1. O vacancy in the near-interface region of amorphous Al2O3 on (001)-oriented bixbyite In2O3, 0.0 Å deep in a-Al2O3, measured from interface 2: r2SCAN meta-GGA (remark: one site in one model; a metastable level in HSE06; the defect moves or rebonds away from this site; a nearby site is lower; a lower state of another sort isn't counted; the same calculation in HSE06 missed its lab check) transition level above valence band of bixbyite In2O3 (+1/0) 1.56 eV